DFT results

formula	space group	method	temperature coefficient of the phonon-limited resistivity at room temperature (r2SCAN, with any spin-orbit correction) [% per K]
Sc3BiSb2	Cmcm	Ziman's formula (on r2SCAN's electron-phonon coupling, with PBEsol's spin-orbit correction)	0.368
Pd3AuSb6Te2	R-3	Ziman's formula (on r2SCAN's electron-phonon coupling, with PBEsol's spin-orbit correction)	0.345